Relaxed structures from a DFT study of these cases:
- a C vacancy with added 3 H near the interface of nitrided SiO2 on the polar faces of 4H-SiC
- a C vacancy near the interface of nitrided SiO2 on the polar faces of 4H-SiC

They can include metastable forms and reference structures, such as a clean host or a free molecule. Learned potentials proposed many of the starting structures, and made any amorphous part.

A periodic cell (C82H6N13O62Si122, charge +1), relaxed in r2SCAN:
285
Lattice="11.0972 0 0 -0.4268 11.089 0 -0.4669 -0.38 26.8402" pbc="T T T"
C 7.986 0.703 0.537
C 2.026 2.059 0.707
C 6.343 6.516 0.748
C 3.287 7.288 0.685
C 0.209 7.949 0.678
C 10.13 2.94 0.789
N 5.007 1.379 0.913
C 1.216 5.058 0.855
N 8.376 8.785 0.876
N 5.408 9.566 0.855
N 2.451 10.25 0.932
N 10.543 10.971 0.889
N 7.096 3.61 0.963
N 4.196 4.285 0.963
N 9.25 5.824 1
Si 7.106 10.007 1.237
Si 1.577 0.325 1.345
Si 9.729 1.136 1.295
Si 6.683 1.905 1.336
Si 3.759 2.59 1.346
Si 5.03 7.852 1.264
Si 1.995 8.551 1.317
Si 10.046 9.288 1.281
Si 4.141 10.759 1.343
Si 0.764 3.332 1.413
Si 8.778 4.136 1.419
Si 5.844 4.778 1.425
Si 2.947 5.514 1.412
Si 8.05 7.077 1.393
Si -0.158 6.249 1.453
C 1.579 0.378 3.238
C 9.685 1.133 3.204
C 6.713 1.861 3.23
C 3.716 2.593 3.247
C 4.997 7.771 3.186
C 1.993 8.495 3.217
C 10.125 9.238 3.2
C 7.134 10.026 3.171
C 4.147 10.734 3.234
C 0.748 3.334 3.284
C 8.833 4.088 3.292
C 5.857 4.829 3.296
C 2.886 5.561 3.283
C -0.121 6.285 3.307
C 7.982 7.057 3.273
Si 6.287 0.143 3.849
Si 6.701 8.298 3.846
Si 3.714 9.004 3.838
Si 8.84 10.486 3.831
Si 3.289 0.872 3.866
Si 0.3 1.606 3.866
Si 8.411 2.353 3.876
Si 5.429 3.09 3.886
Si 2.456 3.828 3.9
Si 10.548 4.559 3.91
Si 7.559 5.329 3.912
Si 4.585 6.063 3.893
Si 1.591 6.779 3.883
Si 9.691 7.538 3.893
Si 0.721 9.737 3.851
C 6.298 0.144 5.747
C 3.713 9.004 5.75
C 8.841 10.478 5.748
C 3.295 0.876 5.764
C 0.301 1.609 5.764
C 8.42 2.351 5.776
C 5.436 3.094 5.784
C 2.451 3.832 5.792
C 10.551 4.564 5.796
C 7.559 5.324 5.8
C 4.58 6.065 5.789
C 1.584 6.775 5.772
C 9.689 7.535 5.788
C 6.695 8.284 5.765
C 0.726 9.734 5.753
Si 4.169 10.74 6.343
Si 1.581 0.374 6.356
Si 9.695 1.108 6.383
Si 6.717 1.862 6.396
Si 3.731 2.6 6.397
Si 0.739 3.333 6.397
Si 8.836 4.083 6.396
Si 5.853 4.826 6.412
Si 2.876 5.562 6.402
Si -0.129 6.297 6.395
Si 7.978 7.05 6.408
Si 4.993 7.787 6.403
Si 2.002 8.492 6.363
Si 10.12 9.256 6.398
Si 7.133 10 6.389
C 4.185 10.751 8.224
C 1.592 0.365 8.252
C 9.704 1.099 8.275
C 6.721 1.868 8.296
C 3.736 2.606 8.292
C 0.742 3.328 8.29
C 8.831 4.087 8.276
C 5.846 4.828 8.31
C 2.873 5.565 8.296
C -0.136 6.3 8.281
C 7.976 7.048 8.312
C 4.983 7.789 8.312
C 1.991 8.482 8.254
C 10.12 9.259 8.309
C 7.129 9.999 8.299
Si 2.479 10.212 8.716
Si -0.097 -0.112 8.929
Si 7.997 0.633 8.926
Si 5.015 1.377 8.912
Si 2.042 2.07 8.885
Si 10.097 2.836 8.863
Si 7.135 3.6 8.928
Si 4.142 4.335 8.943
Si 1.16 5.088 8.886
Si 9.261 5.803 8.926
Si 6.263 6.557 8.941
Si 3.271 7.29 8.94
Si 0.284 8.01 8.933
Si 8.407 8.775 8.935
Si 5.414 9.514 8.923
H 2.686 10.077 10.156
C 10.086 2.834 10.721
C 7.999 0.642 10.835
C 5.042 1.433 10.825
C 2.052 2.049 10.762
C 7.14 3.622 10.831
C 1.152 5.097 10.758
C 9.241 5.793 10.836
C 6.245 6.574 10.845
C 8.388 8.79 10.839
C 5.354 9.53 10.85
C -0.073 -0.108 10.854
C 4.135 4.354 10.861
C 3.231 7.322 10.871
C 0.207 7.96 10.857
Si 0.725 3.329 11.166
Si 8.858 4.065 11.445
Si 7.969 7.053 11.446
H 3.163 0.013 11.487
Si 9.717 1.148 11.451
Si 6.737 1.911 11.453
Si 3.712 2.625 11.476
Si 5.857 4.842 11.486
Si 2.822 5.546 11.506
Si -0.165 6.235 11.5
Si 4.951 7.781 11.509
Si 10.096 9.27 11.493
H 1.653 9.85 11.465
Si 7.11 10.02 11.47
Si 1.836 8.342 11.616
Si 4.274 10.878 11.575
Si 1.534 0.472 11.654
C 0.732 3.313 12.895
C 6.691 1.886 13.328
C 7.99 7.058 13.312
C 9.728 1.168 13.351
C 3.691 2.606 13.388
C 8.897 4.048 13.367
C 5.899 4.835 13.4
C 2.817 5.497 13.445
C 4.958 7.726 13.427
C 10.111 9.305 13.405
C 7.11 10.011 13.36
C 4.16 10.716 13.43
C -0.138 6.239 13.463
C 1.948 8.436 13.459
C 1.586 0.414 13.583
Si 8.41 2.361 13.949
Si 2.211 3.731 13.909
Si -0.383 4.378 13.92
Si 7.657 5.33 13.94
Si 6.283 0.167 14.007
Si 0.343 1.848 13.956
Si 5.429 3.134 14.012
Si 9.667 7.574 13.984
Si 6.694 8.262 13.988
Si 3.68 8.969 13.971
Si 8.807 10.551 13.969
Si 3.346 0.898 14.07
Si 4.548 5.961 14.071
Si 0.703 9.721 14.135
Si 1.553 6.693 14.151
C 0.729 3.312 15.222
H 6.699 8.259 15.468
O 8.415 2.197 15.587
O 7.944 5.448 15.552
O 3.472 8.939 15.59
O 8.567 10.742 15.601
N 6.328 0.428 15.736
O 3.657 0.988 15.684
O 4.547 5.687 15.708
N 9.498 7.767 15.692
N 5.39 3.118 15.769
N 1.624 6.766 15.913
N 0.726 9.41 15.87
Si 7.954 0.766 16.237
Si 5.084 1.486 16.339
H 0.714 3.292 16.311
Si 2.126 8.414 16.343
Si 8.977 6.31 16.458
O 10.345 5.431 16.725
Si 10.457 8.761 16.744
Si 5.009 4.508 16.756
Si 0.595 6.235 17.227
O 6.118 5.182 17.731
O 7.952 0.88 17.81
O 3.904 3.935 17.836
O 8.216 6.774 17.772
O 0.014 7.668 17.761
O 4.94 1.546 17.95
O 2.596 8.388 17.861
O 9.734 9.679 17.858
O 1.153 5.636 18.642
Si 6.869 6.356 18.552
O 5.952 7.684 18.702
O 0.29 0.636 18.826
Si 3.998 2.606 18.78
O 2.526 1.977 18.97
Si 10.01 10.469 19.243
Si 7.63 0.393 19.314
O 6.037 10.347 19.337
Si 2.474 8.843 19.396
O 2.079 10.409 19.377
Si 1.728 0.73 19.576
O 9.013 -0.229 19.829
Si 5.543 8.844 19.762
O 7.431 5.812 19.954
O 3.955 8.781 20.026
O 10.139 6.22 20.135
Si 0.681 6.366 20.059
O 1.437 7.823 20.124
O 7.406 1.745 20.162
O 4.621 2.846 20.238
O -0.37 9.797 20.568
Si 8.802 5.527 20.773
O 8.925 3.901 20.889
O 1.419 0.857 21.174
O 6.248 8.445 21.152
Si 7.918 2.717 21.368
O 1.193 5.627 21.408
Si 5.123 2.63 21.758
Si 0.213 10.665 21.837
O 6.546 3.389 21.933
O 5.421 1.079 22.149
O 8.571 6.16 22.231
O 7.583 10.436 22.173
O 8.658 1.84 22.514
Si 6.601 9.209 22.517
O 10.526 0.036 22.776
O 3.975 3.13 22.762
O 1.267 9.897 22.799
Si 8.973 0.328 23.009
Si 1.292 5.777 23.01
O 5.291 9.808 23.24
O 2.35 6.921 23.439
Si 5.27 0.239 23.526
Si 7.722 6.621 23.504
O 7.328 8.175 23.478
O 1.822 4.375 23.584
O 6.391 5.711 23.661
O -0.104 6.136 23.729
O 3.712 0.23 23.875
Si 3.182 3.664 24.053
Si 2.035 10.355 24.159
O 8.631 0.01 24.578
O 4.59 7.319 24.705
O 6.141 0.865 24.765
O 4.201 4.68 24.794
Si 5.296 5.862 24.828
O 8.628 6.534 24.82
Si 2.992 7.524 24.785
O 2.573 9.058 24.935
O 1.498 0.126 25.123
O 2.654 2.527 25.077
Si 10.121 6.052 25.089
O -0.056 2.158 25.199
O 8.264 2.371 25.344
Si 7.599 0.867 25.503
O 9.982 4.47 25.455
Si 1.42 1.649 25.671
Si 9.732 2.912 25.808
O 2.52 6.697 26.112
O -0.287 7.145 26.112
O 6.141 5.86 26.202
H 0.793 4.684 26.605

A periodic cell (C82H6N13O62Si122, charge +1), relaxed in r2SCAN:
285
Lattice="11.0972 0 0 -0.4268 11.089 0 -0.4669 -0.38 26.8402" pbc="T T T"
C 7.986 0.703 0.536
C 2.026 2.06 0.706
C 6.343 6.516 0.747
C 3.287 7.288 0.684
C 0.209 7.949 0.677
C 10.13 2.94 0.788
N 5.007 1.379 0.912
C 1.216 5.059 0.854
N 8.376 8.785 0.875
N 5.408 9.567 0.854
N 2.451 10.251 0.931
N 10.543 10.971 0.888
N 7.096 3.611 0.962
N 4.196 4.286 0.963
N 9.25 5.825 0.999
Si 7.106 10.007 1.236
Si 1.577 0.325 1.344
Si 9.729 1.136 1.294
Si 6.683 1.905 1.335
Si 3.759 2.59 1.345
Si 5.03 7.853 1.263
Si 1.995 8.551 1.316
Si 10.046 9.288 1.28
Si 4.141 10.759 1.342
Si 0.765 3.333 1.413
Si 8.778 4.137 1.419
Si 5.844 4.779 1.424
Si 2.947 5.514 1.411
Si 8.05 7.077 1.392
Si -0.158 6.25 1.452
C 1.579 0.378 3.237
C 9.685 1.133 3.204
C 6.714 1.861 3.229
C 3.716 2.594 3.246
C 4.997 7.772 3.185
C 1.993 8.495 3.216
C 10.126 9.238 3.199
C 7.134 10.027 3.17
C 4.147 10.734 3.234
C 0.748 3.335 3.283
C 8.833 4.089 3.291
C 5.858 4.829 3.296
C 2.886 5.561 3.282
C -0.121 6.286 3.306
C 7.982 7.057 3.273
Si 6.288 0.143 3.849
Si 6.701 8.298 3.845
Si 3.714 9.004 3.837
Si 8.84 10.486 3.831
Si 3.29 0.873 3.866
Si 0.3 1.606 3.866
Si 8.411 2.354 3.875
Si 5.429 3.09 3.885
Si 2.456 3.828 3.899
Si 10.549 4.56 3.909
Si 7.559 5.329 3.911
Si 4.585 6.064 3.892
Si 1.591 6.779 3.883
Si 9.691 7.538 3.893
Si 0.721 9.738 3.85
C 6.298 0.144 5.746
C 3.713 9.004 5.749
C 8.841 10.479 5.748
C 3.295 0.877 5.763
C 0.301 1.609 5.763
C 8.42 2.351 5.775
C 5.436 3.094 5.783
C 2.451 3.833 5.792
C 10.551 4.565 5.795
C 7.559 5.324 5.799
C 4.58 6.065 5.789
C 1.585 6.775 5.772
C 9.689 7.536 5.788
C 6.695 8.284 5.765
C 0.726 9.734 5.753
Si 4.17 10.74 6.342
Si 1.582 0.374 6.356
Si 9.695 1.108 6.382
Si 6.717 1.863 6.396
Si 3.731 2.601 6.397
Si 0.739 3.333 6.397
Si 8.836 4.083 6.395
Si 5.853 4.826 6.411
Si 2.876 5.562 6.402
Si -0.129 6.298 6.394
Si 7.978 7.05 6.408
Si 4.993 7.788 6.402
Si 2.002 8.493 6.363
Si 10.12 9.257 6.397
Si 7.133 10.001 6.389
C 4.185 10.751 8.223
C 1.593 0.366 8.251
C 9.704 1.099 8.274
C 6.721 1.868 8.296
C 3.736 2.606 8.292
C 0.742 3.328 8.29
C 8.831 4.087 8.276
C 5.846 4.828 8.31
C 2.873 5.565 8.295
C -0.136 6.3 8.28
C 7.976 7.048 8.312
C 4.983 7.789 8.312
C 1.991 8.483 8.254
C 10.121 9.259 8.309
C 7.129 10 8.299
Si 2.479 10.213 8.716
Si -0.097 -0.112 8.929
Si 7.997 0.633 8.926
Si 5.015 1.378 8.911
Si 2.042 2.07 8.885
Si 10.097 2.836 8.863
Si 7.134 3.601 8.928
Si 4.142 4.335 8.942
Si 1.16 5.089 8.886
Si 9.261 5.803 8.926
Si 6.264 6.557 8.941
Si 3.271 7.29 8.94
Si 0.284 8.01 8.933
Si 8.407 8.776 8.935
Si 5.414 9.514 8.923
H 2.691 10.083 10.156
C 10.086 2.834 10.72
C 7.999 0.642 10.835
C 5.041 1.433 10.824
C 2.052 2.05 10.761
C 7.139 3.622 10.831
C 1.152 5.097 10.758
C 9.241 5.793 10.836
C 6.245 6.574 10.845
C 8.388 8.79 10.839
C 5.354 9.53 10.85
C -0.072 -0.108 10.854
C 4.135 4.354 10.861
C 3.231 7.322 10.871
C 0.207 7.96 10.858
Si 0.725 3.329 11.166
Si 8.858 4.065 11.445
Si 7.969 7.052 11.446
H 3.162 0.015 11.489
Si 9.717 1.148 11.451
Si 6.737 1.911 11.453
Si 3.711 2.625 11.475
Si 5.857 4.842 11.486
Si 2.822 5.546 11.506
Si -0.165 6.235 11.5
Si 4.951 7.781 11.509
Si 10.095 9.27 11.493
H 1.654 9.849 11.462
Si 7.11 10.02 11.47
Si 1.835 8.342 11.616
Si 4.274 10.878 11.575
Si 1.534 0.473 11.653
C 0.732 3.313 12.895
C 6.69 1.886 13.328
C 7.99 7.058 13.312
C 9.728 1.168 13.351
C 3.691 2.606 13.388
C 8.897 4.048 13.367
C 5.899 4.835 13.4
C 2.817 5.497 13.446
C 4.958 7.726 13.428
C 10.111 9.305 13.405
C 7.11 10.011 13.36
C 4.16 10.716 13.43
C -0.138 6.239 13.463
C 1.948 8.437 13.459
C 1.586 0.414 13.583
Si 8.41 2.361 13.95
Si 2.211 3.731 13.909
Si -0.383 4.378 13.92
Si 7.657 5.33 13.94
Si 6.282 0.167 14.007
Si 0.343 1.848 13.956
Si 5.429 3.134 14.013
Si 9.667 7.574 13.984
Si 6.694 8.262 13.988
Si 3.679 8.969 13.971
Si 8.806 10.551 13.969
Si 3.345 0.898 14.07
Si 4.547 5.961 14.071
Si 0.702 9.721 14.135
Si 1.553 6.693 14.151
C 0.729 3.312 15.223
H 6.698 8.258 15.468
O 8.414 2.197 15.588
O 7.945 5.448 15.553
O 3.472 8.939 15.59
O 8.566 10.741 15.602
N 6.327 0.427 15.737
O 3.657 0.988 15.684
O 4.547 5.687 15.709
N 9.498 7.767 15.692
N 5.389 3.118 15.77
N 1.625 6.767 15.913
N 0.726 9.41 15.87
Si 7.953 0.766 16.237
Si 5.083 1.486 16.34
H 0.713 3.292 16.311
Si 2.126 8.415 16.343
Si 8.977 6.31 16.458
O 10.346 5.431 16.726
Si 10.457 8.761 16.744
Si 5.009 4.508 16.756
Si 0.596 6.235 17.227
O 6.119 5.181 17.732
O 7.952 0.879 17.811
O 3.904 3.936 17.837
O 8.217 6.773 17.773
O 0.015 7.668 17.761
O 2.596 8.392 17.861
O 9.733 9.68 17.858
O 4.938 1.545 17.95
O 1.154 5.637 18.642
Si 6.869 6.356 18.552
O 5.953 7.683 18.702
O 0.292 0.634 18.825
Si 3.999 2.606 18.782
O 2.527 1.979 18.976
Si 10.011 10.468 19.242
Si 7.631 0.393 19.316
O 6.039 10.346 19.339
Si 2.475 8.844 19.397
O 2.082 10.411 19.383
Si 1.729 0.73 19.579
O 9.015 -0.228 19.83
Si 5.544 8.843 19.762
O 7.432 5.812 19.955
O 3.956 8.78 20.026
O 10.14 6.221 20.134
Si 0.682 6.367 20.059
O 1.438 7.824 20.124
O 7.409 1.746 20.163
O 4.625 2.847 20.238
O -0.369 9.795 20.567
Si 8.803 5.528 20.773
O 8.927 3.902 20.889
O 1.415 0.857 21.176
O 6.249 8.444 21.152
Si 7.921 2.717 21.369
O 1.193 5.628 21.408
Si 5.127 2.63 21.759
Si 0.212 10.663 21.837
O 6.55 3.388 21.935
O 5.424 1.079 22.148
O 8.572 6.162 22.23
O 7.579 10.439 22.172
O 8.664 1.84 22.514
Si 6.601 9.21 22.516
O 10.524 0.029 22.777
O 3.979 3.128 22.763
O 1.268 9.896 22.797
Si 8.973 0.327 23.009
Si 1.294 5.777 23.01
O 5.289 9.807 23.24
O 2.351 6.921 23.439
Si 5.271 0.239 23.525
Si 7.724 6.623 23.503
O 7.331 8.178 23.477
O 1.825 4.374 23.58
O 6.393 5.714 23.66
O -0.103 6.135 23.729
O 3.712 0.231 23.871
Si 3.184 3.664 24.052
Si 2.035 10.355 24.157
O 8.63 0.009 24.578
O 4.591 7.321 24.704
O 6.14 0.864 24.765
O 4.202 4.681 24.793
Si 5.298 5.863 24.827
O 8.629 6.536 24.819
Si 2.993 7.525 24.785
O 2.575 9.059 24.934
O 1.498 0.127 25.121
O 2.654 2.528 25.076
Si 10.121 6.052 25.088
O -0.056 2.159 25.197
O 8.264 2.37 25.343
Si 7.599 0.866 25.502
O 9.981 4.47 25.454
Si 1.42 1.65 25.669
Si 9.732 2.911 25.806
O 2.521 6.698 26.111
O -0.286 7.145 26.111
O 6.142 5.861 26.201
H 0.793 4.685 26.604

A periodic cell (C82H6N13O62Si122, charge +1), relaxed in r2SCAN:
285
Lattice="11.0972 0 0 -0.4268 11.089 0 -0.4669 -0.38 26.8402" pbc="T T T"
C 7.986 0.705 0.536
C 2.026 2.062 0.708
C 6.345 6.517 0.749
C 3.288 7.29 0.686
C 0.211 7.951 0.679
C 10.131 2.943 0.789
N 5.007 1.382 0.914
C 1.218 5.063 0.857
N 8.378 8.787 0.877
N 5.409 9.568 0.856
N 2.452 10.253 0.934
N 10.544 10.973 0.889
N 7.098 3.613 0.965
N 4.196 4.288 0.967
N 9.254 5.827 1.003
Si 7.107 10.009 1.237
Si 1.577 0.327 1.346
Si 9.728 1.139 1.293
Si 6.683 1.907 1.337
Si 3.759 2.592 1.347
Si 5.032 7.854 1.264
Si 1.997 8.553 1.317
Si 10.048 9.291 1.281
Si 4.142 10.761 1.344
Si 0.765 3.337 1.413
Si 8.78 4.139 1.421
Si 5.845 4.78 1.427
Si 2.948 5.517 1.417
Si 8.053 7.079 1.394
Si -0.155 6.253 1.457
C 1.578 0.381 3.239
C 9.682 1.137 3.201
C 6.713 1.862 3.231
C 3.715 2.595 3.249
C 4.999 7.772 3.186
C 1.996 8.498 3.218
C 10.128 9.24 3.2
C 7.136 10.028 3.171
C 4.148 10.735 3.235
C 0.748 3.341 3.283
C 8.835 4.092 3.294
C 5.859 4.829 3.298
C 2.886 5.564 3.289
C -0.116 6.29 3.312
C 7.985 7.059 3.274
Si 6.704 8.299 3.845
Si 3.717 9.005 3.839
Si 8.843 10.489 3.829
Si 6.288 0.144 3.85
Si 3.291 0.873 3.867
Si 0.296 1.613 3.86
Si 8.408 2.357 3.876
Si 5.428 3.091 3.888
Si 2.456 3.83 3.902
Si 10.55 4.565 3.914
Si 7.56 5.331 3.913
Si 4.587 6.064 3.894
Si 1.595 6.786 3.893
Si 9.694 7.541 3.896
Si 0.724 9.739 3.851
C 6.299 0.143 5.749
C 0.29 1.622 5.75
C 8.845 10.482 5.745
C 3.295 0.874 5.765
C 8.413 2.357 5.777
C 5.432 3.092 5.785
C 2.45 3.834 5.795
C 10.552 4.574 5.803
C 7.559 5.326 5.8
C 4.584 6.062 5.789
C 1.592 6.788 5.79
C 9.693 7.54 5.791
C 6.701 8.283 5.763
C 3.721 9.002 5.75
C 0.731 9.737 5.754
Si 1.566 0.388 6.337
Si 4.172 10.733 6.346
Si 9.689 1.116 6.377
Si 6.71 1.861 6.4
Si 3.727 2.596 6.401
Si 0.736 3.338 6.399
Si 8.835 4.088 6.399
Si 5.854 4.822 6.412
Si 2.881 5.562 6.407
Si -0.123 6.308 6.405
Si 7.983 7.051 6.408
Si 5.001 7.782 6.401
Si 2.016 8.51 6.382
Si 10.125 9.261 6.397
Si 7.14 10 6.386
C 1.555 0.39 8.206
C 4.189 10.729 8.23
C 9.688 1.111 8.266
C 6.706 1.861 8.303
C 3.727 2.591 8.298
C 0.736 3.337 8.295
C 8.828 4.093 8.281
C 5.847 4.816 8.31
C 2.882 5.562 8.298
C -0.121 6.319 8.295
C 7.987 7.045 8.311
C 5 7.774 8.308
C 2.021 8.516 8.301
C 10.131 9.264 8.307
C 7.143 9.994 8.291
Si 2.453 10.287 8.718
Si -0.121 -0.095 8.919
Si 7.987 0.629 8.924
Si 4.998 1.349 8.918
Si 2.023 2.066 8.883
Si 10.09 2.842 8.864
Si 7.131 3.59 8.93
Si 4.145 4.317 8.947
Si 1.168 5.093 8.891
Si 9.275 5.809 8.929
Si 6.279 6.538 8.94
Si 3.297 7.281 8.948
Si 0.313 8.037 8.944
Si 8.425 8.77 8.934
Si 5.441 9.49 8.918
H 2.491 10.569 10.148
C 10.074 2.839 10.72
C -0.183 -0.076 10.841
C 7.965 0.629 10.831
C 4.955 1.297 10.838
C 2.026 2.01 10.77
C 7.128 3.579 10.833
C 1.169 5.091 10.762
C 9.283 5.805 10.839
C 6.285 6.52 10.844
C 8.443 8.764 10.838
C 5.487 9.445 10.836
C 4.143 4.289 10.865
C 3.295 7.246 10.87
C 0.328 8.049 10.868
Si 0.716 3.322 11.171
Si 9.659 1.162 11.445
Si 8.859 4.065 11.446
Si 7.998 7.04 11.447
H 3.14 9.624 11.403
Si 6.687 1.856 11.453
Si 3.686 2.558 11.484
Si 5.862 4.801 11.488
Si 2.848 5.503 11.507
Si -0.11 6.269 11.504
Si 5.014 7.722 11.505
Si 10.125 9.287 11.493
Si 7.168 9.987 11.464
H 1.612 10.212 11.55
Si 2.003 8.37 11.621
Si 4.321 10.662 11.56
Si 1.387 0.469 11.664
C 0.723 3.32 12.901
C 9.708 1.18 13.35
C 6.673 1.88 13.323
C 8.001 7.057 13.313
C 3.678 2.601 13.393
C 8.893 4.054 13.367
C 5.9 4.824 13.402
C 2.823 5.496 13.446
C 4.974 7.717 13.429
C 10.119 9.317 13.407
C 7.116 10.008 13.357
C 4.145 10.705 13.414
C -0.126 6.259 13.456
C 1.972 8.47 13.454
C 1.545 0.45 13.614
Si 8.393 2.366 13.945
Si 2.202 3.734 13.915
Si -0.387 4.396 13.916
Si 7.656 5.332 13.942
Si 6.274 0.165 13.995
Si 0.32 1.869 13.979
Si 5.416 3.125 14.013
Si 9.675 7.585 13.982
Si 6.707 8.26 13.991
Si 3.7 8.965 13.991
Si 8.806 10.56 13.97
Si 3.324 0.896 14.057
Si 4.554 5.953 14.074
Si 1.563 6.705 14.142
Si 0.706 9.743 14.141
C 0.711 3.343 15.229
H 6.712 8.258 15.472
O 8.387 2.203 15.584
O 7.944 5.455 15.554
O 3.498 8.92 15.608
O 8.566 10.751 15.603
N 6.317 0.415 15.727
O 3.65 0.964 15.671
O 4.551 5.679 15.711
N 9.505 7.776 15.691
N 5.377 3.106 15.768
N 1.628 6.771 15.905
N 0.742 9.411 15.871
Si 7.94 0.766 16.232
Si 5.07 1.471 16.332
H 0.692 3.335 16.317
Si 2.138 8.412 16.347
Si 8.974 6.322 16.458
O 10.341 5.441 16.728
Si -0.629 8.767 16.743
Si 5.01 4.498 16.757
Si 0.598 6.239 17.222
O 6.122 5.174 17.73
O 7.935 0.881 17.805
O 3.905 3.93 17.839
O 8.207 6.788 17.768
O 0.022 7.673 17.759
O 4.925 1.531 17.942
O 2.601 8.377 17.867
O 9.744 9.686 17.854
Si 6.864 6.355 18.549
O 1.155 5.639 18.637
O 5.937 7.675 18.706
O 0.278 0.645 18.836
Si 3.993 2.596 18.777
O 2.518 1.976 18.967
Si 10.006 10.471 19.244
Si 7.62 0.389 19.309
O 6.027 10.342 19.332
Si 2.469 8.842 19.398
O 2.065 10.406 19.364
Si 1.722 0.729 19.576
O 9.001 -0.24 19.82
Si 5.534 8.841 19.763
O 7.432 5.812 19.95
O 3.947 8.786 20.035
O 10.139 6.214 20.13
Si 0.68 6.363 20.057
O 1.431 7.823 20.127
O 7.402 1.739 20.161
O 4.618 2.832 20.235
O -0.376 9.801 20.571
Si 8.801 5.523 20.77
O 8.921 3.896 20.883
O 1.426 0.852 21.177
O 6.245 8.446 21.151
Si 7.913 2.714 21.364
O 1.192 5.626 21.407
Si 5.12 2.625 21.756
Si 0.212 10.666 21.839
O 6.542 3.388 21.926
O 5.421 1.077 22.152
O 8.571 6.153 22.228
O 7.588 10.432 22.172
O 8.652 1.84 22.514
Si 6.604 9.208 22.516
O 10.527 0.046 22.777
O 3.973 3.129 22.759
O 1.262 9.895 22.803
Si 8.972 0.329 23.009
Si 1.293 5.777 23.009
O 5.296 9.808 23.244
O 2.353 6.918 23.439
Si 5.271 0.237 23.529
Si 7.724 6.617 23.502
O 7.331 8.171 23.474
O 1.822 4.374 23.583
O 6.393 5.708 23.662
O -0.103 6.138 23.729
O 3.712 0.225 23.876
Si 3.182 3.663 24.052
Si 2.033 10.352 24.162
O 8.629 0.011 24.578
O 4.591 7.318 24.705
O 6.139 0.867 24.768
O 4.202 4.678 24.792
Si 5.298 5.861 24.828
O 8.63 6.533 24.819
Si 2.993 7.521 24.786
O 2.57 9.054 24.938
O 1.498 0.125 25.126
O 2.655 2.526 25.076
Si 10.123 6.054 25.089
O -0.055 2.158 25.199
O 8.265 2.372 25.344
Si 7.599 0.869 25.503
O 9.985 4.471 25.456
Si 1.421 1.65 25.672
Si 9.733 2.913 25.808
O 2.523 6.695 26.113
O -0.285 7.146 26.113
O 6.141 5.859 26.203
H 0.796 4.692 26.606
